DFT results

hexagonal Au3BaGa2 (P6/mmm); HSEsol; density of states within about 0.4 eV of the Fermi level: 0.382 states/eV per atom
trigonal HfSe6Te2Zr3 (P3m1), Se-site S (site 2 of 6), substituted fraction x = 1/24; optB88-vdW; density of states within about 0.4 eV of the Fermi level: 0.194 states/eV per atom
AlSiP3 (Pnma), (001) surface, 12.1 Å film; LDA; ionization energy: 5.3 eV
tetragonal BaPb3SSe3 (I4/mmm); HSE06; volume: 30 Å³/atom
monoclinic AgAl15Ni2Ti3 (Cm); EAM (force field) (remark: doubtful: it relaxed to a cell whose proportions differ from the given one's by over 8%); shear modulus (Hill average): 27.76 GPa; Young's modulus (Hill average): 74.27 GPa; highest zone-centre vibration of the computed cell: 289.8 cm⁻¹; energy of mixing from TiNiAl5 and TiAgAl5 in the R3m structure: 3.805 meV/atom; Poisson's ratio (Hill average): 0.338; longitudinal speed of sound in a polycrystal: 5.514 km/s
hexagonal potassium chromite(11-20) surface (P63/mmc), film thickness 4.6 Å; r²SCAN+rVV10 (remark: not the ground state); electron affinity: 1.7 eV
chalcopyrite cadmium germanium diphosphide (I-42d), Ge-site B, substituted fraction x = 1/8; r2SCAN; lattice constant a: 5.722 Å; lattice constant c: 10.62 Å; mean distance from the doped site to its 4 nearest neighbours: 2.021 Å; change in volume per atom: -3.311 %
D03 Fe3Ga, Ga-site Hg, substituted fraction x = 1/8; LDA; density of states within about 0.4 eV of the Fermi level: 1.081 states/eV per atom; spin polarisation near the Fermi level: -12.22 %; net spin moment of the cell: 45.55 μB; largest spin moment on one atom: 2.383 μB
monoclinic CGeSi4Sn2 (Cm); PBEsol; bulk modulus: 74 GPa
rhombohedral LiLuTe2(11-20) surface (R-3m), film thickness 18.9 Å; r2SCAN; surface energy: 0.6 J/m2
trigonal Al6As3P2Sb (P3m1), As-site Se (site 3 of 3), substituted fraction x = 1/12; PET-OMAD-S (machine-learned potential); substitution energy: -0.4 eV
AlPSiS (P3m1); PET-OMat-S+D3(BJ) (machine-learned potential); volume: 20 Å³/atom
Sr2Pt4Zn3Al (P-4m2); PET-OMat-S (machine-learned potential); bulk modulus: 88 GPa
tetragonal Al2Ni2PtRu(1 1 0) surface (P4mm), film thickness 9.9 Å; PBEsol; density of states within about 0.2 eV of the Fermi level: 0.875 states/eV per atom
rhombohedral MoS10W4 (R3m), neutral S vacancy (site 6 of 10), vs. pure elements, 45 atoms/cell; r²SCAN+D3(BJ)-ATM; defect formation energy: 3.2 eV
HfNb2MoC4 (C2/m); PBEsol; energy of formation: -0.6 eV/atom